First-principles data

[MS1] TaFePtPd (space group I-4m2), -2% biaxial strain in the (001) plane: DOS near EF (about ±0.2 eV) = 0.445 states/eV per atom, mean carrier speed at the Fermi energy = 4.221 10⁵ m/s, spin polarization around the Fermi energy = -25.70 %, maximum atom-resolved spin moment = 2.176 μB, ΔE vs. the undeformed cell = 14.38 meV/atom, average in-plane stress (tensile positive) = -8.019 GPa